Calculated properties

compound, symmetry, system, method, result
BeHgS₂, "I4̄2d, No. 122", "(110) face, 7.7 Å thick film", HSE06 hybrid DFT, calculated lowest direct bandgap 3.150 eV
Ni₁₀AlGaAs₂, "I4/mmm, No. 139", -, MACE-MPA-0 (machine-learned potential), V/N 12.3 Å3/atom
NbWO4, I41md, "(110) surface, 9.8 Å film", r2SCAN meta-GGA, surface formation energy 1.34 J/m²
HCdOF, -, "(010) film, about 11 Å thick (on the ordered crystal's own axes)", PBEsol+D3(BJ), ionization potential (IP) 6.86 eV